Computed values

We ran BLYP on the (11-20) surface of h-tungstia in P6/mmm, no. 191 (8.6 Å slab) and found that its electron affinity is 6.03 eV. As measured, WO3 (P21/c) has an electron affinity of 6.4 eV.